formula, system, theory, remark, energy upshift ΔE of the fundamental absorption edge [eV]
Ge (Fd-3m) with Zn on 3.12% of the Ge sites (1.4×10²¹ cm⁻³), "periodic array of neutral dopants, at the undoped r2SCAN lattice, no spin-orbit coupling, conduction band edge taken at L", r2SCAN, the same calculation in HSE06 missed its lab check; the Fermi level is uncertain, 1.258